Calculated properties

Calculations on a nickel atom occupying a tantalum lattice site (Ni_Ta) in Ba₃SrTa₂O₉ in P3̄m1 (1 in 4) with r2SCAN yield a total spin moment per cell of 1 μB and a largest single-site spin moment (m_max) of 0.227 μB.